Simulation summary

compound & system & theory & remark & ionisation energy (from the bulk band edge, polarization's positive face) [eV] & ionisation energy (from the bulk band edge, polarization's negative face) [eV] \\
\hline
a free-standing (100) film of 2 cation layers cut from polar orthorhombic (Pca21) Hf0.5Zr0.5O2 & polar axis c, Hf and Zr in alternate planes, with 2 H2O taken up on each face per 26 Å² cell & r²SCAN+rVV10 & the same calculation in HSE06 missed its lab check; sensitive to the arrangement of H; the k-mesh can miss a band edge & 6.02 & 6.19 \\
a free-standing (011) film of 8 cation layers cut from polar orthorhombic (Pca21) HfO2 & polar axis c, with 3 × (O replaced by NH) on each face per 37 Å² cell & r²SCAN+rVV10 & the same calculation in HSE06 missed its lab check; sensitive to the arrangement of H; the k-mesh can miss a band edge & 4.91 & 6.23 \\